DFT-r2SCAN predicts that BaFe2ZrO6 in P4/mmm, tetragonal (remark: doubtful) has a net magnetic moment of 0.79 μB/atom.
DFT-r2SCAN predicts that In3AlP3Sb in Amm2, orthorhombic has a bulk modulus of 64 GPa.
DFT-PBEsol predicts that Hf3TiO8 in I-42m, tetragonal (at 8 GPa) has a volume of 10.4 Å³/atom.
DFT-r2SCAN gives KRbCd2O3 in R-3m, rhombohedral a theoretical band gap of 0.00 eV.